At the DFT (r2SCAN) level, Ca5Zn2Al (space group #140) shows an elastic constant (C11) of 47.7 GPa, an elastic constant (C12) of 22.5 GPa, an elastic constant (C13) of 25.8 GPa, an elastic constant (C33) of 37.2 GPa, an elastic constant (C44) of 23.9 GPa and an elastic constant (C66) of 21.0 GPa.
At the r²SCAN+rVV10 level, BSF (space group #38) shows an elastic constant (C11) of 254 GPa, an elastic constant (C12) of 2.0 GPa, an elastic constant (C13) of 3.7 GPa, an elastic constant (C22) of 19.1 GPa, an elastic constant (C23) of 4.0 GPa and an elastic constant (C33) of 23.0 GPa.
According to DFT (r2SCAN), YSc2Pt (space group #63) has an elastic constant (C44) of 21.6 GPa, an elastic constant (C55) of 32.8 GPa and an elastic constant (C66) of 27.9 GPa.
According to DFT (r2SCAN), Ti2NbZnC (space group P4/mmm) has an elastic constant (C11) of 337 GPa, an elastic constant (C12) of 75.9 GPa, an elastic constant (C13) of 89.3 GPa, an elastic constant (C33) of 361 GPa, an elastic constant (C44) of 58.4 GPa and an elastic constant (C66) of 92.8 GPa.
At the r²SCAN+rVV10 level, C14H8Mn2MoN12 (space group #2) shows an elastic constant (C44) of 7.6 GPa, an elastic constant (C55) of 13.4 GPa, an elastic constant (C66) of 8.3 GPa, an elastic constant (C14) of -2.9 GPa, an elastic constant (C15) of -2.8 GPa and an elastic constant (C16) of 2.8 GPa.
According to DFT (r2SCAN), Sc4Pt7Ga6 (space group #229) has an elastic constant (C11) of 275 GPa, an elastic constant (C12) of 102 GPa and an elastic constant (C44) of 90.6 GPa.
At the DFT (r2SCAN) level, NaAuIn2 (space group #63) shows an elastic constant (C11) of 79.0 GPa, an elastic constant (C12) of 36.2 GPa, an elastic constant (C13) of 46.3 GPa, an elastic constant (C22) of 72.1 GPa, an elastic constant (C23) of 35.7 GPa and an elastic constant (C33) of 86.7 GPa.
At the r²SCAN+U level, MnUF6·3H2O (space group #15) shows an elastic constant (C46) of -3.0 GPa.
According to DFT (r2SCAN), HfIn (space group #123) has an elastic constant (C11) of 193 GPa, an elastic constant (C12) of 57.5 GPa, an elastic constant (C13) of 75.2 GPa, an elastic constant (C33) of 160 GPa, an elastic constant (C44) of 83.1 GPa and an elastic constant (C66) of 37.5 GPa.
At the DFT (r2SCAN) level, EuMnOSe (space group #36) shows an elastic constant (C11) of 108 GPa, an elastic constant (C12) of 56.4 GPa, an elastic constant (C13) of 26.6 GPa, an elastic constant (C22) of 83.9 GPa, an elastic constant (C23) of 33.4 GPa and an elastic constant (C33) of 133 GPa.
At the DFT (r2SCAN) level, BaIrAs2 (space group #63) shows an elastic constant (C11) of 142 GPa, an elastic constant (C12) of 43.5 GPa, an elastic constant (C13) of 63.6 GPa, an elastic constant (C22) of 130 GPa, an elastic constant (C23) of 49.4 GPa and an elastic constant (C33) of 145 GPa.
At the r²SCAN+U level, BaNi2F6 (space group #162) shows an elastic constant (C11) of 107 GPa, an elastic constant (C12) of 60.7 GPa, an elastic constant (C13) of 56.1 GPa, an elastic constant (C33) of 91.8 GPa, an elastic constant (C44) of 33.3 GPa and an elastic constant (C15) of 13.5 GPa.